bare Ge(100)-p(2×2), buckled-dimer reconstruction, reaction Hf(NEtMe)4 → Hf(NEtMe)3* + NEtMe* (dissociative adsorption), lateral cell area of 1.28 nm² / RPBE//r2SCAN+rVV10 (remark: r2SCAN+rVV10 missed its lab check on barriers; a lower path may exist; crowded by its periodic images) / activation barrier (from the adsorbed state) 0.19 eV / transition-state energy (relative to the separated reactants) 0.62 eV / reverse barrier 0.17 eV / overall barrier (largest rise from any state to a later one) 0.62 eV
bare Cu(111), reaction phenol → OPh* + H* (by O-H scission), 0.88 nm² cell / r2SCAN+rVV10 (remark: this method missed its lab check on barriers) / activation barrier (from the adsorbed state) 0.75 eV / transition-state energy (relative to the separated reactants) -0.21 eV
2×1-reconstructed Si₀.₅Ge₀.₅(100) surface, one F per dimer atom, etch step F(g) → F (on the site's own Si), with the surface's Ge-Si (the named bond) parted (the first reaction of F• near the Si-Ge dimer bond of (*Ge)2(*GeF)SiF), reactant-state bonds at one Si centre: r(Si–F) = 1.59 Å, r(Si–Ge) = 2.38/2.39/2.46 Å, cell area = 1.22 nm² / r2SCAN+rVV10 (remark: this method missed its lab check on barriers; a barrierless path may exist; a lower path may exist; another bond may react more easily; its electronic state is in doubt; one random arrangement of the alloy; semilocal DFT tends to lower or remove radicals' barriers; the etchant has already bound at the start; the saddle may be that of another motion) / activation barrier (from the start of the path) 0.38 eV / transition-state energy (relative to the separated reactants) -2.61 eV
clean strained Si(001)-(2×1), ε_∥ = −3.0%, reaction Si2H6(g) → SiH3* + SiH3* (dissociative adsorption; the two halves go to facing atoms of two dimer rows) at whichever two nearby dimer atoms give the lowest path (bare Si and bare Si), lateral cell area of 2.22 nm² / RPBE//r2SCAN+rVV10 (remark: r2SCAN+rVV10 missed its lab check on barriers; a state with two lone dangling bonds may have a lower, spin-polarized form) / activation barrier (from the adsorbed state) 0.69 eV / transition-state energy (relative to the separated reactants) 0.81 eV / reverse barrier 1.80 eV / overall barrier (largest rise from any state to a later one) 0.81 eV
clean strained Si(001)-(2×1), ε_∥ = +1.5%, reaction Ga (adatom) + Si (top layer) → Ga (top layer) + Si (adatom) (an adatom's exchange into the top layer), lateral cell area of 2.44 nm² / r2SCAN+rVV10 (remark: not checked against measurements; a bare dimer is flat rather than buckled in some state; its electronic state is in doubt; on this stretched face a flat dimer may be lower) / activation barrier 1.29 eV / reverse barrier 0.87 eV / overall barrier (largest rise from any state to a later one) 1.29 eV
model native oxide of Mo: a-MoO₃, 4.1 OH nm⁻², reaction C3H9Si* + H2O → C3H10OSi + H* at a full inhibitor layer of (dimethylamino)trimethylsilane (bound by SiMe3(NMe2) + H* → SiC3H9* + C2H7N; 2.7 per nm²), slab cell with a surface area of 1.46 nm² / r2SCAN+rVV10 (remark: this method missed its lab check on layers' densities and losses; an approximate top, which may be no true saddle; one patch of a glass that a learned potential made) / activation barrier (from the adsorbed state) 1.29 eV / transition-state energy (relative to the separated reactants) 0.84 eV
clean ruthenium (0001) surface, reaction MoCl4* → MoCl3* + Cl* (further dissociation; following MoCl5 → MoCl4* + Cl*; the grafted Mo is bonded to one Ru of the surface), lateral cell area of 1.01 nm² / rev-vdW-DF2//r2SCAN+rVV10 (remark: not checked against measurements) / activation barrier 0.07 eV
AlN(10-10) with NH₂ on every surface Al and H on every surface N, one per atom, reaction N-H* + N-Hf(NH2)3* → (N)2Hf(NH2)2* + NH3 (condensation; following N-H* + HfCl4 → N-HfCl3* + HCl and then N-HfCl3* + NH3 → N-HfCl2(NH2)* + HCl and then N-HfCl2(NH2)* + NH3 → N-HfCl(NH2)2* + HCl and then N-HfCl(NH2)2* + NH3 → N-Hf(NH2)3* + HCl; the grafted Hf is bonded to one NH and one NH2 of the surface), lateral cell area of 0.93 nm² / ωB97M-V//r2SCAN+rVV10 (remark: not checked against measurements) / activation barrier 0.64 eV / reverse barrier (from the adsorbed products) 0.35 eV / overall barrier (largest rise from any state to a later one, desorption included) 1.57 eV
amorphous HfO₂ with 6.7×10¹⁴ OH/cm², reaction O-H* + WF6 → O-WF5* + HF, slab cell with a surface area of 1.19 nm² / ωB97M-V//r2SCAN+rVV10 (remark: r2SCAN+rVV10 missed its lab check on barriers; a higher saddle may lie on the way; a lower path may exist; includes a rearrangement of the surface; one patch of a glass that a learned potential made) / activation barrier (from the adsorbed state) 1.30 eV
bare TiN(100) slab, reaction hexyne → C6H9* + H* (by C-H scission, on the surface's metal atoms; hexyne = 3-hexyne), slab cell with a surface area of 1.16 nm² / rev-vdW-DF2//r2SCAN+rVV10 (remark: r2SCAN+rVV10 missed its lab check on barriers) / activation barrier (from the adsorbed state) 1.21 eV / transition-state energy (relative to the separated reactants) 0.46 eV
α-cristobalite SiO2(101) with 4.9 NH2 per nm², reaction N-H* + SiH3(NiPr2) → N-SiH3* + HNiPr2 (first ligand exchange), 1.63 nm² cell / r2SCAN+rVV10 (remark: this method missed its lab check on barriers; the surface is metastable, as it has a lower form) / activation barrier (from the adsorbed state) 1.29 eV / transition-state energy (relative to the separated reactants) 0.63 eV / reverse barrier (from the adsorbed products) 1.21 eV / overall barrier (largest rise from any state to a later one, desorption included) 1.29 eV
bare W(110), reaction SiMe3Cl → SiMe3* + Cl* (SiMe3Cl = chlorotrimethylsilane), 1.13 nm² cell / optB88-vdW//r2SCAN+rVV10 (remark: r2SCAN+rVV10 missed its lab check on barriers) / activation barrier (from the adsorbed state) 0.56 eV / transition-state energy (relative to the separated reactants) -0.16 eV
clean (0001) surface of cobalt, reaction H2 → H* + H*, slab cell with a surface area of 0.84 nm² / optB88-vdW//r2SCAN+rVV10 (remark: r2SCAN+rVV10 missed its lab check on barriers) / activation barrier (from the adsorbed state) 0.09 eV / transition-state energy (relative to the separated reactants) -0.11 eV
N-adatom 2×2 surface of Al₀.₂₅Ga₀.₇₅N(0001), covered with H, reaction Mg(C5H5)2(g) + H* → MgC5H5* + C5H6(g) (exchange with a surface group; the molecule's C atom bonds to the surface group's H atom, and the rest of the molecule stays on the surface) at a surface N adatom, lateral cell area of 1.04 nm² / HSE06-D3(BJ)//r2SCAN+rVV10 (remark: not checked against measurements; a higher saddle may lie on the way; one random arrangement of the alloy; the saddle covers only a later part of the step) / activation barrier (from the start of the path) 1.47 eV / transition-state energy (relative to the separated reactants) 0.34 eV / reverse barrier (from the adsorbed products) 0.58 eV / overall barrier (largest rise from any state to a later one, desorption included) 1.67 eV
Cl-covered Ge(001)-2×1, reaction H2(g) + Cl* → H* + HCl(g) (exchange with a surface group; the two bonds swap partners) at a surface Sn atom next to Ge, 2.56 nm² cell / ωB97M-V//r2SCAN+rVV10 (remark: not checked against measurements) / activation barrier (from the adsorbed state) 1.94 eV / transition-state energy (relative to the separated reactants) 1.88 eV / reverse barrier (from the adsorbed products) 1.48 eV / overall barrier (largest rise from any state to a later one, desorption included) 1.94 eV
clean (0001)-oriented β-Si₃N₄ slab, etch step CF4(g) → CF2 (on 1 N) + 2 F (each on 1 Si) (CF4 breaking its C-F bond), A = 1.50 nm² per surface cell / rev-vdW-DF2//r2SCAN+rVV10 (remark: not checked against measurements; the surface is metastable, as it has a lower form) / activation barrier (from the adsorbed state) 0.39 eV / transition-state energy (relative to the separated reactants) 0.16 eV / reverse barrier 4.87 eV / overall barrier (largest rise from any state to a later one) 0.39 eV
amorphous Al₂O₃ with 7.2×10¹⁴ OH/cm², reaction C4H7O2* + H* → nPrCOOH at a full inhibitor layer of butanoic acid (bound by nPrCOOH + OH* → C4H7O2* + H2O; 4.5 per nm²), slab cell with a surface area of 1.11 nm² / ωB97M-V//r2SCAN+rVV10 (remark: r2SCAN+rVV10 missed its lab check on layers' densities and losses; one patch of a glass that a learned potential made; the slab has a lower form) / activation barrier 1.30 eV / reaction energy (to the adsorbed products) 1.06 eV
clean Si(001)-2×1 with a single Sn atom at the nearest non-bonded equivalent surface site, reaction PH3(g) → PH2* + H* (dissociative adsorption) at the two atoms of one dimer (bare Si and bare Si), lateral cell area of 2.36 nm² / r2SCAN+rVV10 (remark: this method missed its lab check on barriers; the adsorbed state is at another site) / activation barrier (from the adsorbed state) 0.89 eV
borophosphosilicate glass with three B and two P to 14 Si (modelled as Si28B6P4O75), reaction P=O + NH3 → P(NH2)-OH of one molecule with one P=O bond, mean over 3 typical bonds / rev-vdW-DF2 on r2SCAN+rVV10 geometries (remark: barely checked against measurements; the glass is a bond-switching model; probably about 0.2 eV too low, to judge by coupled cluster on molecules; at some sites it includes the molecule's move from another atom, where it may react more easily) / activation barrier (from the molecule's lowest state beside the bond) 1.35 eV
amorphous TiO₂ with 4.1×10¹⁴ OH/cm², reaction O-H* + Si(nPr)(OMe)3 → O-Si(nPr)(OMe)2* + MeOH (Si(nPr)(OMe)3 = trimethoxy(propyl)silane), slab cell with a surface area of 1.46 nm² / rev-vdW-DF2//r2SCAN+rVV10 (remark: r2SCAN+rVV10 missed its lab check on barriers; one patch of a glass that a learned potential made; the saddle covers only part of the step; the saddle may be that of another motion) / activation barrier (from the adsorbed state) 0.62 eV / transition-state energy (relative to the separated reactants) -0.55 eV
4H-SiC (0001) surface with all dangling bonds capped by H, reaction AlCH3(g) + H* → AlH(CH3)* (insertion in a surface bond) at a surface Si atom, lateral cell area of 0.98 nm² / RPBE//r2SCAN+rVV10 (remark: not checked against measurements) / activation barrier (from the adsorbed state) 0.63 eV / transition-state energy (relative to the separated reactants) 0.73 eV / reverse barrier (from an intermediate) 1.54 eV / overall barrier (largest rise from any state to a later one) 0.73 eV
Ag(111) with 3.5 F per nm² on its terrace, etch step *AgF + *F → AgF2(g) (the Ag is an adatom, and takes F from the terrace), 1.15 nm² cell / rev-vdW-DF2//r2SCAN+rVV10 (remark: not checked against measurements; a lower path may exist) / activation barrier 0.11 eV / reverse barrier (from the adsorbed products) 0.27 eV
bare Nb(110), etch step CCl4(g) → CCl (on 4 Nb) + 3 Cl (each on 3 Nb) (CCl4 breaking its C-Cl bond), 1.23 nm² cell / r2SCAN+rVV10 (remark: not checked against measurements; no saddle was found) / activation barrier (from the start of the path) 0.00 eV
non-crystalline HfOF₂, ligand transfer F* + AlCl(CH3)2 → CH3* + AlFCl(CH3), which hands CH3 to a top Hf atom (originally bonded to 6 F), A = 1.39 nm² per surface cell / r2SCAN+rVV10 (remark: this method missed its lab check on barriers; a higher saddle may lie on the way; a lower path may exist; one site of one small amorphous model; the barrier may be largely the molecule's release from another site) / activation barrier (from the adsorbed state) 1.21 eV / transition-state energy (relative to the separated reactants) -0.80 eV / reverse barrier (from the adsorbed products) 1.38 eV / overall barrier (largest rise from any state to a later one, desorption included) 2.58 eV
hydroxylated MgO(111) (bridging OH coverage 13.1 nm⁻²), reaction O-H* + Hf(NMe2)4 → O-Hf(NMe2)3* + HNMe2 (first ligand exchange), lateral cell area of 0.91 nm² / RPBE//r2SCAN+rVV10 (remark: r2SCAN+rVV10 missed its lab check on barriers; crowded by its periodic images) / activation barrier (from the adsorbed state) 0.42 eV / transition-state energy (relative to the separated reactants) 1.91 eV / reverse barrier (from the adsorbed products) 0.93 eV
otherwise clean GaAs(110), reaction CH3* + H* → CH4(g) (recombinative desorption) at two top atoms that surface each other across a trough (Ga-CH3 and As-H), 1.35 nm² cell / r2SCAN+rVV10 (remark: this method missed its lab check on barriers) / activation barrier 1.11 eV / reverse barrier (from the adsorbed products) 1.86 eV
fluorinated bixbyite Y2O3(111), with 3.1 bridging F per nm², etch step *YF2 + HCl(g) → *YF2-Cl + H (on 1 O) (HCl splitting its H-Cl bond), 1.94 nm² cell / r2SCAN+rVV10 (remark: not checked against measurements; no saddle was found; the barrier from the intact adsorbed state is unknown) / activation barrier (from the start of the path) 0.00 eV
HfF₄(100) with one added HfF₄ unit, ligand transfer F* + SiCl4 → Cl* + SiFCl3, which hands Cl to the added Hf atom (originally bonded to 6 F), A = 1.52 nm² per surface cell / RPBE//r2SCAN+rVV10 (remark: r2SCAN+rVV10 missed its lab check on barriers) / activation barrier (from the adsorbed state) 0.37 eV / transition-state energy (relative to the separated reactants) 1.11 eV / reverse barrier (from the adsorbed products) 0.80 eV / overall barrier (largest rise from any state to a later one, desorption included) 1.11 eV
a-SiOₓ (x = 1.5, Si₄₄O₆₆ model), reaction Si-Si + HF → Si-F + H-Si of one molecule with one Si-Si bond, at the bond with the lowest TS energy found / r2SCAN on r2SCAN+rVV10 geometries (remark: barely checked against measurements; the glass is a bond-switching model; probably about 0.2 eV too low, to judge by coupled cluster on molecules) / activation barrier (from the molecule's lowest state beside the bond) 0.98 eV
clean (110) surface of molybdenum, reaction MoCl5 → MoCl4* + Cl* at a full inhibitor layer of phenol (bound by phenol → C6H5O* + ½ H2; 2.6 per nm²), slab cell with a surface area of 1.54 nm² / optB88-vdW//r2SCAN+rVV10 (remark: not checked against measurements; the adsorbed precursor is ionized, so this holds only at about one per cell) / activation barrier (from the adsorbed state) 0.73 eV
monolayer MoS2, with one top S in 16 missing, etch step HF(g) → F (on 1 Mo) + H (on 2 Mo) (HF splitting its H-F bond, starting over Mo and S), 1.40 nm² slab model / RPBE//r2SCAN+rVV10 (remark: not checked against measurements) / activation barrier (from the adsorbed state) 0.87 eV / transition-state energy (relative to the separated reactants) 0.90 eV / reverse barrier 0.29 eV
otherwise clean Si₀.₇₅Ge₀.₂₅(001)-2×1 with its in-plane lattice constant fixed to that of Si (strain −1.0%), reaction Cl* + H* → HCl(g) (recombinative desorption) at neighbouring atoms of two dimers in one row (Si-Cl and Ge-H), lateral cell area of 2.36 nm² / rev-vdW-DF2//r2SCAN+rVV10 (remark: r2SCAN+rVV10 missed its lab check on barriers; no saddle was found; one random arrangement of the alloy) / activation barrier 1.88 eV